Simulation summary

cubic sodium iodide (Fm-3m, cubic), holes / HSE06 with spin–orbit coupling / maximum PF/τ at room temperature 10 ×10¹⁰ W/(m K² s) / maximum PF/τ at 600 K 30 ×10¹⁰ W/(m K² s) / maximum PF/τ at 900 K 51 ×10¹⁰ W/(m K² s)
Mg2HgCdSe4 (I-42m) / r2SCAN+rVV10 and r2SCAN (remark: signs depend on the cell's orientation) / piezoelectric strain tensor component d14 -11.8 pC/N / piezoelectric strain tensor component d36 -12.6 pC/N
monoclinic AuSnAs (C2, monoclinic) / r2SCAN with spin–orbit coupling (remark: The undoped crystal's own electrons and holes change the coefficient by 10 μV/K or more up to 10¹⁹ per cm³ at 300 K, up to 10²⁰ at 600 K and up to 10²⁰ at 900 K, and the second set's often at heavier doping and lower temperature too. Those values, of which some even have their sign reversed, hang on the gap, and on giving electrons and holes the same relaxation time. r2SCAN usually makes a gap too narrow. HSE06 gives these bands a gap of 0.14 eV) / relaxation-time-normalized conductivity at room temperature (undoped, third-highest principal value) 0.41 ×10¹⁸ per Ω m s / relaxation-time-normalized conductivity at 600 K (undoped, third-highest principal value) 1.4 ×10¹⁸ per Ω m s / relaxation-time-normalized conductivity at 900 K (undoped, third-highest principal value) 3.1 ×10¹⁸ per Ω m s
chalcopyrite InGaP2 (I-42d) / r2SCAN with spin–orbit coupling / intrinsic a-axis thermopower at 900 K -487 μV K⁻¹ / intrinsic S_cc(900 K) -441 μV K⁻¹
tetragonal magnesium indium telluride (P-42m, tetragonal) / r2SCAN+rVV10 and r2SCAN / main Raman peak position 104 cm-1 / percentage of the total Raman spectral area in the strongest line 44 / Raman efficiency of the strongest peak 9200 ×10⁻⁹ per cm per sr / summed Raman efficiency ΣS_i (all peaks) 21000 ×10⁻⁹ per cm per sr / average electronic dielectric constant 7.68
orthorhombic HfGeS3 (Pnma, orthorhombic) / r2SCAN+rVV10 / Hf RMS displacement per axis at 298 K 0.108 Å / Ge RMS displacement per axis at 298 K 0.163 Å / S RMS displacement per axis at 298 K 0.122 Å
hexagonal CaY4Si3O13 (P6_3, hexagonal) / r²SCAN / highest polar LO phonon frequency 1031 cm-1
orthorhombic caesium telluride (Pnma, orthorhombic), holes / HSE06 with spin–orbit coupling / Seebeck coefficient (1e+18 cm⁻³ doping, 900 K) 753 μV K⁻¹ / Seebeck coefficient (1e+19 cm⁻³ doping, 900 K) 555 μV K⁻¹ / Seebeck coefficient (1e+20 cm⁻³ doping, 900 K) 358 μV K⁻¹ / Seebeck coefficient (1e+21 cm⁻³ doping, 900 K) 168 μV K⁻¹